First-principles data

Formula, Case, Method, Remark, Result
solid Cu(C7H11N2)2 (C7H11N2 has SMILES CC([NH-])=CC1=NCCC1), "molecular crystal, space group P-1, Z = 2 in the primitive cell", r²SCAN-D4//rev-vdW-DF2, "the same calculation in rev-vdW-DF2 missed its lab check on differences between like compounds; melting and decomposition are ignored; this method overstates metal-organics' vapor pressures, on average over tenfold", log₁₀[p_vap(25 °C)/Pa] -4.7; log₁₀[p_vap(125 °C)/Pa] 1.1; log₁₀[p_vap(175 °C)/Pa] 3.0; log₁₀[p_vap(225 °C)/Pa] 4.5; temperature giving 1 Torr saturation vapor pressure over the solid 424 K
solid Al2(C4H7O3)2(Me)4 (C4H7O3 has SMILES COC(=O)C(C)[O-]), "molecular crystal, space group P21/c, 2 formula units per primitive cell, hypothetical packing copied from the Ga analogue", PBE0-D4//rev-vdW-DF2, "the same calculation in rev-vdW-DF2 missed its lab check on differences between like compounds; melting and decomposition are ignored; this method overstates metal-organics' vapor pressures, on average over tenfold", log₁₀[p_vap(25 °C)/Pa] -2.1; log₁₀[p_vap(100 °C)/Pa] 2.2; log₁₀[p_vap(150 °C)/Pa] 4.2; log₁₀[p_vap(200 °C)/Pa] 5.8; temperature giving 1 Torr saturation vapor pressure over the solid 372 K
solid Ga2(NHtBu)2Cl4, "molecular crystal, space group P21/c, Z = 2 in the primitive cell", r²SCAN+rVV10//rev-vdW-DF2, the same calculation in rev-vdW-DF2 missed its lab check on differences between like compounds; melting and decomposition are ignored; a very soft mode may overstate the entropy and pressure, log₁₀[p_vap(25 °C)/Pa] -4.5; log₁₀[p_vap(100 °C)/Pa] -0.2; log₁₀[p_vap(150 °C)/Pa] 1.8; log₁₀[p_vap(200 °C)/Pa] 3.3; temperature giving 1 Torr saturation vapor pressure over the solid 433 K
solid C2H10BN (SMILES [BH3-][NH+](C)C), "molecular crystal, space group P21/c, Z = 4 in the primitive cell", PBE0-D4//rev-vdW-DF2, the same calculation in rev-vdW-DF2 missed its lab check on differences between like compounds; melting and decomposition are ignored, log₁₀[p_vap(25 °C)/Pa] 1.3; log₁₀[p_vap(75 °C)/Pa] 3.1; log₁₀[p_vap(125 °C)/Pa] 4.4; temperature giving 1 Torr saturation vapor pressure over the solid 320 K
Si2I6(s), "molecular crystal, space group Pnma, Z = 4", rev-vdW-DF2, this method missed its lab check on differences between like compounds; melting and decomposition are ignored; this functional's sublimation energies depend on the pseudopotentials, log₁₀[p_vap(25 °C)/Pa] -5.3; log₁₀[p_vap(150 °C)/Pa] 0.7; log₁₀[p_vap(200 °C)/Pa] 2.2; log₁₀[p_vap(250 °C)/Pa] 3.4; temperature giving 1 Torr saturation vapor pressure over the solid 472 K
Ta4F20(s), "C2/m phase, molecular solid, 1 formula unit in each primitive cell", r²SCAN+rVV10//rev-vdW-DF2, the same calculation in rev-vdW-DF2 missed its lab check on differences between like compounds; melting and decomposition are ignored; a very soft mode may overstate the entropy and pressure, log₁₀[p_vap(0 °C)/Pa] -7.8; log₁₀[p_vap(25 °C)/Pa] -5.9; log₁₀[p_vap(50 °C)/Pa] -4.3; log₁₀[p_vap(100 °C)/Pa] -1.8; temperature giving 1 Torr saturation vapor pressure over the solid 479 K
solid Mn(SiCl3)(CO)5, "molecular crystal, space group P21/c, 8 formula units per primitive cell", r²SCAN+rVV10//rev-vdW-DF2, the same calculation in rev-vdW-DF2 missed its lab check on differences between like compounds; melting and decomposition are ignored; a very soft mode may overstate the entropy and pressure, log₁₀[p_vap(-25 °C)/Pa] -3.0; log₁₀[p_vap(25 °C)/Pa] 0.3; log₁₀[p_vap(75 °C)/Pa] 2.5; temperature giving 1 Torr saturation vapor pressure over the solid 338 K
In2I6(s), "hypothetical molecular crystal built by substitution into the Ga analogue's structure, P21/c, 2 f.u. per primitive cell", rev-vdW-DF2, "this method missed its lab check on differences between like compounds; melting and decomposition are ignored; the real compound may be bridged, and far less volatile; this functional's sublimation energies depend on the pseudopotentials", log₁₀[p_vap(25 °C)/Pa] -5.2; log₁₀[p_vap(150 °C)/Pa] 0.6; log₁₀[p_vap(200 °C)/Pa] 2.1; log₁₀[p_vap(250 °C)/Pa] 3.4; temperature giving 1 Torr saturation vapor pressure over the solid 473 K
solid Zn2(C10H24N3O)2(Et)2 (C10H24N3O has SMILES CN(C)CC([O-])(CN(C)C)CN(C)C), "molecular crystal, space group P-1, 1 formula unit per primitive cell", PBE0-D4//rev-vdW-DF2, "the same calculation in rev-vdW-DF2 missed its lab check on differences between like compounds; melting and decomposition are ignored; this method overstates metal-organics' vapor pressures, on average over tenfold", log₁₀[p_vap(25 °C)/Pa] -2.4; log₁₀[p_vap(100 °C)/Pa] 1.7; log₁₀[p_vap(150 °C)/Pa] 3.7; log₁₀[p_vap(200 °C)/Pa] 5.3; temperature giving 1 Torr saturation vapor pressure over the solid 382 K
solid Os2(C5HF6N2)2(CO)6 (C5HF6N2 has SMILES FC(F)(F)c1cc(C(F)(F)F)[n-]n1), "molecular crystal, space group P-421m, Z = 2 in the primitive cell", r²SCAN-D4//rev-vdW-DF2, "the same calculation in rev-vdW-DF2 missed its lab check on differences between like compounds; melting and decomposition are ignored; this method overstates metal-organics' vapor pressures, on average over tenfold", log₁₀[p_vap(25 °C)/Pa] -2.9; log₁₀[p_vap(50 °C)/Pa] -1.3; log₁₀[p_vap(100 °C)/Pa] 1.3; log₁₀[p_vap(150 °C)/Pa] 3.3; temperature giving 1 Torr saturation vapor pressure over the solid 392 K
solid C4H11ClGe (SMILES [CH3][Ge]([CH3])([CH3])[CH2]Cl), "molecular crystal, space group Pna21, 4 formula units per primitive cell, hypothetical packing copied from the Si analogue", r²SCAN-D4//rev-vdW-DF2, the same calculation in rev-vdW-DF2 missed its lab check on differences between like compounds; melting and decomposition are ignored, log₁₀[p_vap(-100 °C)/Pa] -0.5; log₁₀[p_vap(-50 °C)/Pa] 2.9; log₁₀[p_vap(0 °C)/Pa] 5.1; log₁₀[p_vap(25 °C)/Pa] 5.9; temperature giving 1 Torr saturation vapor pressure over the solid 209 K
solid Ga(C7H9N)Cl2H (C7H9N has SMILES Cc1cncc(C)c1), "molecular crystal, space group P21/c, Z = 4 in the primitive cell", r²SCAN+rVV10//rev-vdW-DF2, the same calculation in rev-vdW-DF2 missed its lab check on differences between like compounds; melting and decomposition are ignored, log₁₀[p_vap(25 °C)/Pa] -4.0; log₁₀[p_vap(100 °C)/Pa] 0.1; log₁₀[p_vap(150 °C)/Pa] 2.1; log₁₀[p_vap(200 °C)/Pa] 3.6; temperature giving 1 Torr saturation vapor pressure over the solid 425 K
solid Ru(C6H8)(C6H6) (C6H8 has SMILES C1=CCCC=C1), "crystal of discrete molecules, P212121, 4 f.u. per primitive cell", rev-vdW-DF2, "this method missed its lab check on differences between like compounds; melting and decomposition are ignored; this method overstates metal-organics' vapor pressures, on average over tenfold; a very soft mode may overstate the entropy and pressure; this functional's sublimation energies depend on the pseudopotentials", log₁₀[p_vap(25 °C)/Pa] -0.8; log₁₀[p_vap(50 °C)/Pa] 0.5; log₁₀[p_vap(100 °C)/Pa] 2.5; log₁₀[p_vap(150 °C)/Pa] 4.1; temperature giving 1 Torr saturation vapor pressure over the solid 362 K
solid Co(iPr-amd)2, "ordered representation of a disordered molecular crystal, in space group C2/c, primitive cell containing 2 formula units", r²SCAN-D4//rev-vdW-DF2, "the same calculation in rev-vdW-DF2 missed its lab check on differences between like compounds; melting and decomposition are ignored; this method overstates metal-organics' vapor pressures, on average over tenfold", log₁₀[p_vap(25 °C)/Pa] 1.4; log₁₀[p_vap(75 °C)/Pa] 4.0; log₁₀[p_vap(125 °C)/Pa] 6.0; temperature giving 1 Torr saturation vapor pressure over the solid 311 K
solid Zr(C6H10NO2)2(OtBu)2 (C6H10NO2 has SMILES CC([O-])=CC(=O)N(C)C), "hypothetical molecular crystal built by substitution into the Ti analogue's structure, C2/c, 2 f.u. per primitive cell", rev-vdW-DF2, "this method missed its lab check on differences between like compounds; melting and decomposition are ignored; this method overstates metal-organics' vapor pressures, on average over tenfold; this functional's sublimation energies depend on the pseudopotentials", log₁₀[p_vap(25 °C)/Pa] -4.6; log₁₀[p_vap(75 °C)/Pa] -0.8; log₁₀[p_vap(125 °C)/Pa] 2.0; log₁₀[p_vap(175 °C)/Pa] 4.2; temperature giving 1 Torr saturation vapor pressure over the solid 401 K
solid In(py)Br3, "molecular crystal, space group 61 (Pbca), unit cell of 8 formula units", rev-vdW-DF2, "this method missed its lab check on differences between like compounds; melting and decomposition are ignored; this method overstates metal-organics' vapor pressures, on average over tenfold; the crystal's structure is less sure, from a coarse mesh; a very soft mode may overstate the entropy and pressure; this functional's sublimation energies depend on the pseudopotentials", log₁₀[p_vap(25 °C)/Pa] -3.9; log₁₀[p_vap(100 °C)/Pa] 0.0; log₁₀[p_vap(150 °C)/Pa] 1.8; log₁₀[p_vap(200 °C)/Pa] 3.3; temperature giving 1 Torr saturation vapor pressure over the solid 432 K
solid Al(tmeda)H3, "crystallizing as chains in P21/c, with Z = 4 for the primitive cell", PBE0-D4//rev-vdW-DF2, "the same calculation in rev-vdW-DF2 missed its lab check on differences between like compounds; melting and decomposition are ignored; this method overstates metal-organics' vapor pressures, on average over tenfold", log₁₀[p_vap(25 °C)/Pa] -1.3; log₁₀[p_vap(75 °C)/Pa] 1.3; log₁₀[p_vap(125 °C)/Pa] 3.2; log₁₀[p_vap(175 °C)/Pa] 4.7; temperature giving 1 Torr saturation vapor pressure over the solid 369 K
solid Ga2(C11H24Te2)Cl6 (C11H24Te2 has SMILES CC(C)(C)[Te]CCC[Te]C(C)(C)C), "molecular crystal, space group P-1, 2 formula units per primitive cell", r²SCAN-D4//rev-vdW-DF2, "the same calculation in rev-vdW-DF2 missed its lab check on differences between like compounds; melting and decomposition are ignored; this method overstates metal-organics' vapor pressures, on average over tenfold", log₁₀[p_vap(25 °C)/Pa] -12.3; log₁₀[p_vap(275 °C)/Pa] 1.7; log₁₀[p_vap(325 °C)/Pa] 3.1; log₁₀[p_vap(375 °C)/Pa] 4.2; temperature giving 1 Torr saturation vapor pressure over the solid 563 K
solid HgBr2, "molecular crystal, space group Cmc21, 2 formula units per primitive cell", rev-vdW-DF2, this method missed its lab check on differences between like compounds; melting and decomposition are ignored; this functional's sublimation energies depend on the pseudopotentials, log₁₀[p_vap(25 °C)/Pa] -1.0; log₁₀[p_vap(75 °C)/Pa] 1.0; log₁₀[p_vap(125 °C)/Pa] 2.4; log₁₀[p_vap(175 °C)/Pa] 3.6; temperature giving 1 Torr saturation vapor pressure over the solid 386 K
solid C3H6Cl6Ge3 (SMILES [Cl][Ge]1([Cl])[CH2][Ge]([Cl])([Cl])[CH2][Ge]([Cl])([Cl])[CH2]1), "molecular crystal, space group P-1, 2 formula units per primitive cell, hypothetical packing copied from the Si analogue", rev-vdW-DF2, this method missed its lab check on differences between like compounds; melting and decomposition are ignored; this functional's sublimation energies depend on the pseudopotentials, log₁₀[p_vap(25 °C)/Pa] -3.1; log₁₀[p_vap(75 °C)/Pa] -0.3; log₁₀[p_vap(125 °C)/Pa] 1.7; log₁₀[p_vap(175 °C)/Pa] 3.3; temperature giving 1 Torr saturation vapor pressure over the solid 409 K
solid Co(C9H15O2)3 (C9H15O2 has SMILES CCCCC(C(C)=O)=C(C)[O-]), "molecular crystal, space group P-1, Z = 2 in the primitive cell", r²SCAN-D4//rev-vdW-DF2, "the same calculation in rev-vdW-DF2 missed its lab check on differences between like compounds; melting and decomposition are ignored; this method overstates metal-organics' vapor pressures, on average over tenfold; a very soft mode may overstate the entropy and pressure", log₁₀[p_vap(25 °C)/Pa] -9.1; log₁₀[p_vap(200 °C)/Pa] 2.4; log₁₀[p_vap(250 °C)/Pa] 4.2; log₁₀[p_vap(300 °C)/Pa] 5.7; temperature giving 1 Torr saturation vapor pressure over the solid 467 K
solid C4H16B2N2 (SMILES C[N+]1(C)[BH2-][N+](C)(C)[BH2-]1), "P-1 phase, molecular solid, 1 formula unit in each primitive cell", rev-vdW-DF2, this method missed its lab check on differences between like compounds; melting and decomposition are ignored; this functional's sublimation energies depend on the pseudopotentials, log₁₀[p_vap(-25 °C)/Pa] 0.1; log₁₀[p_vap(25 °C)/Pa] 2.5; log₁₀[p_vap(75 °C)/Pa] 4.2; temperature giving 1 Torr saturation vapor pressure over the solid 289 K
ZnCl2(s), "framework structure, space group Pna21, 4 formula units per primitive cell", r²SCAN-D4//rev-vdW-DF2, the same calculation in rev-vdW-DF2 missed its lab check on differences between like compounds; melting and decomposition are ignored, log₁₀[p_vap(25 °C)/Pa] -11.7; log₁₀[p_vap(250 °C)/Pa] -0.9; log₁₀[p_vap(300 °C)/Pa] 0.3; log₁₀[p_vap(350 °C)/Pa] 1.4; temperature giving 1 Torr saturation vapor pressure over the solid 665 K